DFT results

formula; space group; case; theory; remark; result; experiment
trigonal Hf3Zr2S3Se7; P3m1; biaxial ε_∥ = +0.75%, (0001) plane; MACE-MPA-0+D3(BJ) (machine-learned potential); -; "energy relative to the unstrained cell 1.119 meV/atom; mean in-plane stress, positive in tension 0.994 GPa"; -
cubic TiTaRuCu; F-43m; -; PBE; -; volume 15.2 Å³/atom; -
WTe2; -; isolated sheet, biaxially strained in plane by -1%; optB86b-vdW; -; computed band gap 1.23 eV; -
hexagonal WMoS4; P-6m2; -; optB88-vdW; -; volume 18.5 Å³/atom; -
tetragonal MoGeSi; I4mm; -; PET-MAD-S 1.6 (machine-learned potential); -; formation energy -0.26 eV/atom; -
trigonal RuNi7Si4; P-3m1; -; r²SCAN+rVV10; doubtful: the average over energy may be far from the value at the Fermi level itself, and can even change the other way; density of states within about 0.4 eV of the Fermi level 0.528 states/eV per atom; -
tetragonal Be12Ta; I4/mmm; biaxial ε_∥ = +1.5%, (100) plane; CHGNet 0.3.0 (machine-learned potential); -; volume 8.8 Å³/atom; -
CdZnO2; P3m1; -; HSE06; -; computed band gap 1.43 eV; -
Hf2Si3Ge5; R3m; -; r²SCAN+rVV10; doubtful: it includes the strain energy of another functional's geometry; formation energy 0.21 eV/atom; -
tetragonal FeRu3Zn2Si2; I4mm; -; PBE; -; volume 13.0 Å³/atom; -
rock salt AgF; Fm-3m; [001] axis strained uniaxially by +1.2%; LDA; -; "density 7.667 g/cm³; mean distance to the nearest neighbour 2.381 Å; shortest distance from F to its first shell of neighbours 2.381 Å; longest distance from F to its first shell of neighbours 2.423 Å; mean transverse strain -0.532 %"; unstrained AgF (rock salt (B1), Fm-3m): density = 7.076 g/cm³
monoclinic Ta2W2Mo3; C2/m; -; PET-OMat-S (machine-learned potential); -; "shear modulus (Hill average) 95.53 GPa; Young's modulus (Hill average) 253.9 GPa; Poisson's ratio (Hill average) 0.329; longitudinal speed of sound in a polycrystal 5.061 km/s; transverse speed of sound in a polycrystal 2.556 km/s; elastic Debye temperature 335.1 K"; -
α-Si3N4; P31c; -; SevenNet-l3i5 (machine-learned potential); -; formation energy -1.14 eV/atom; formation enthalpy = -828.9 kJ/mol (α)
hexagonal Mn3Zn9Si; P63/mmc; -; PBE; -; "lattice constant a 7.739 Å; lattice constant c 7.226 Å"; -
MoS2; -; isolated sheet, biaxially strained in plane by +2.4%; RPBE; -; ionization energy 5.59 eV; -
Li2PbNb2O7; I4/mmm; -; PBE; -; computed smallest direct gap 2.207 eV; -
orthorhombic MoAg; Pmma; -; PET-OMAD-S (machine-learned potential); -; lowest optical phonon at the zone centre (negative if imaginary) -57.15 cm⁻¹; -
rhombohedral NaYF4; R-3m; [0001] axis strained uniaxially by +0.5%; PBE; without LO-TO splitting; highest zone-center phonon frequency 436 cm-1; -
rock salt RbCl; -; fixed KCl cell; PBEsol; -; computed smallest direct gap 5.130 eV; unstrained RbCl (NaCl type, Fm-3m): band gap = 8.2 eV
Ta3Mo2VC6; Pm; -3% biaxial strain in the (100) plane; PBE; -; "longest distance from C to its first shell of neighbours 2.347 Å; strain normal to the (100) plane 2.597 %"; -
rhombohedral C; R-3m; +1% axial strain along [1-100] at fixed cross-section; rev-vdW-DF2; -; "energy relative to the unstrained cell 2.782 meV/atom; uniaxial stress, positive in tension 10.02 GPa"; -
tetragonal W7Mo; P-4m2; -; EAM (force field); -; volume 16.6 Å³/atom; -
tetragonal Sr2HfPbO6; P4/mmm; at 6 GPa; LDA; -; volume 13.7 Å³/atom; -
hexagonal W4MoN5; P-6m2; [0001] axis strained uniaxially by -0.5%; optB88-vdW; -; computed band gap 0.00 eV; -